cubic CdS (110) (#216), 16.8 Å film by LDA -> ionisation energy 6.05 eV [expt.: CdS (phase not stated): ionisation energy = 6.7 eV (single crystal, (110) face, 1x1 surface)]
YAlN2 (11-20) (#160), 6.8 Å film by LDA -> ionisation energy 3.80 eV